First-principles data

With r2SCAN+U, we obtain for SmMn2O5 mullite a ΔH_f of -2.66 eV/atom.
With r2SCAN, we obtain for W3B4 (P-4m2, #115) a D_calc of 14.59 g/cc, a formation energy ΔE_cp relative to the most competing phases of 134 meV atom⁻¹, a cohesive energy (E_coh) of 7.19 eV/atom and a D(E_F) of 0.38 per eV per atom.
With r2SCAN+rVV10, we obtain for Pr2O2Se (P-3m1) a bulk elastic modulus of 108 GPa.
With HSE06, on the structure from r2SCAN+U, of the electrons alone, at long wavelengths, we obtain for BaSr3Mn4O12 (P-3m1) a birefringence magnitude of 0.286 and an index of refraction (n) of 2.314.
With r2SCAN+rVV10, we obtain for a PdPt2Te3(10-16) slab (P63/mmc, #194) a specific surface energy of 0.63 J/m².
Calculations on V2Cr2SiB6 (Cmmm, #65) with a calculation of the electrons' pair interaction (RPA screening on LDA's bands, with Morel-Anderson retardation) yield a renormalised Coulomb pseudopotential (phonon energy 25 meV) of 0.12.
Calculations on Li2AuAlSb2 (I-42d, #122) with HSE06 yield a magnetic moment of 0.00 μ_B/atom.
Calculations on WMn2 (P63/mmc, #194) with r2SCAN yield a ΔH_f of 0.10 eV/atom.
With r2SCAN, we obtain for a BaSr7Ga4Nb4O24(110) slab (P-4, #81) a specific surface energy of 1.27 J/m².
Calculations on WRe2N (P-6m2) with r2SCAN yield an average volume per atom of 12.5 A^3/atom.
Calculations on Li8NiPd3Si4 (P-43m, #215) with r2SCAN yield a ΔH_f of -0.49 eV/atom.
Calculations on MgGeAs2 (Pna21) with r2SCAN yield a magnetic moment of 0.00 μ_B/atom.
With the bands' velocities (r2SCAN, with PBEsol's spin-orbit correction), we obtain for LaTe (P63/mmc) (spin-orbit: if heavy) a r2SCAN plasma energy including any spin-orbit correction of 3.00 eV.
With r2SCAN, we obtain for BeB2O4 (P21/c, #14) a G of 163 GPa and a Young's modulus of 385 GPa.
Calculations on Cu4Pt3O8 (R-3m) with r2SCAN+U yield a magnetic moment of 0.00 μ_B/atom.
Calculations on Ge2TeI2 (R-3m, #166) with HSE06 yield a theoretical electronic band gap of 1.67 eV.
With r2SCAN+rVV10, we obtain for the (10-11) surface of Cd5Se4S (P3m1) (remark: perhaps lowered by a distortion) a specific surface energy of 0.52 J/m².
In experiments on CeO2 (Fm-3m), the bulk modulus is 230 GPa (fluorite, pressure derivative 4, diamond anvil cell compression). With r2SCAN, we obtain for ceria (cerium dioxide) a bulk elastic modulus of 192 GPa.
With GW (G0W0@r2SCAN), we obtain for scheelite-type thallium(I) perrhenate (start: r²SCAN) a theoretical electronic band gap of 5.06 eV.
Calculations on Cs2SnO3 (Cmcm) (temperature: 300) with Boltzmann equation in r2SCAN yield a lattice thermal conductivity (κ_xx + κ_yy + κ_zz)/3 at 300 K in r2SCAN of 1.23 W m⁻¹ K⁻¹, a lattice thermal conductivity along the least conductive direction at 300 K (BTE, r2SCAN) of 0.61 W m⁻¹ K⁻¹, a ratio of κ_L in the most conductive direction to that in the least conductive at 300 K (Boltzmann transport, r²SCAN) of 3.76, a mean relative phonon linewidth at 300 K (BTE, r2SCAN) of 6.30 % and a fractional contribution of intermode tunnelling to κ_ph at T = 300 K from the phonon Boltzmann equation in r2SCAN of 18.00 %.
With Boltzmann equation in PET-MAD, on a structure that the potential relaxed and DFT didn't, we obtain for Ga2OF4 (P-1, #2) (temperature: 300) a fractional contribution of the wave-like channel to κ_ph at T = 300 K from the BTE using a machine-learning potential (MLP) of 14.00 %, a four-phonon scattering rate normalized to the total rate for heat-carrying phonons at 300 K (BTE with MLP force constants) of 10.0 %, a Λ at κ_cum/κ_L = 0.5 (MLP-based phonon BTE, 300 K) of 13.8 nm, a MLIP lattice thermal conductivity in the a direction at 300 K from the phonon BTE of 3.48 W m⁻¹ K⁻¹, a lattice contribution to the thermal conductivity along b at 300 K (Boltzmann transport, ML interatomic potential) of 3.73 W m⁻¹ K⁻¹ and a κ_ph ∥ c (300 K, BTE, ML potential) of 4.89 W m⁻¹ K⁻¹.
Calculations on Al2GeTe (P-4m2, #115) with r2SCAN yield an average volume per atom of 26.7 A^3/atom.
In experiments on LuN (Fm-3m), the formation enthalpy is -72.2 kcal/mol, or -1.57 eV/atom (NaCl type). Calculations on LuN (Fm-3m) with HSE06 yield a ΔH_f of -1.87 eV/atom.
Calculations on a wurtzite lanthanum nitride(21-30) slab with r2SCAN yield a specific surface energy of 0.85 J/m².